| crystal | symmetry | theory | full-QHA αV/3 at 300 K (PBEsol) [10⁻⁶/K] | PBEsol percentage of the other modes' thermal expansion cancelled at 300 K by phonons that stiffen on expansion [%] |
|---|---|---|---|---|
| RuSiY | Pnma, no. 62 | PBEsol | 8.7 | 0.0 |
| Mg5Rh6As6 | Im-3m | PBEsol | 11.7 | 0.0 |